Simulation summary

triclinic KB3S5 (space group #1) / PBEsol / conduction-band effective mass 1.03 m_e
La2Zr2O5Te2 (space group I4/mmm) / LDA / conduction-band effective mass 0.76 m_e
cubic MgHfIrAl (space group #216) / PBEsol / conduction-band effective mass 1.21 m_e
SrPbTi2SnO8 (space group Cm) / PBEsol (remark: doubtful) / conduction-band effective mass 3.98 m_e
beta-Sn3N4 / MVS / conduction-band effective mass 0.16 m_e
MoWO6 (space group P4/n) / r2SCAN (remark: doubtful) / conduction-band effective mass 0.29 m_e
rhombohedral Y2SSe2 (space group #166) / r2SCAN / conduction-band effective mass 0.63 m_e
rhombohedral ordered ZnS0.2Se0.6Te0.2 (space group #160) / PBEsol / conduction-band effective mass 0.09 m_e
rhombohedral ordered In0.2Al0.8Sb0.8As0.2 (space group #160) / TASK / conduction-band effective mass 0.16 m_e
monoclinic Ba2SrPbSe4 (space group #10) / TASK / conduction-band effective mass 0.39 m_e
cubic B4As3P (space group #215) / PBEsol / conduction-band effective mass 0.30 m_e
tetragonal B2NP (space group #115) / PBEsol (remark: doubtful: the gap is so narrow that the bands may be inverted) / conduction-band effective mass 0.23 m_e